Crystal & Symmetry & Case & Functional & Remark & Result \\
\hline
alpha-vanadia & Pmmn & - & BLYP & doubtful: it relaxed to a cell whose proportions differ from the given one's by over 8% & me* 3.29 m_e \\
P-aurous bromide & - & (001) biaxial strain, ε = -1.6% & r2SCAN+D3(BJ) & - & theoretical minimum vertical band gap 1.747 eV \\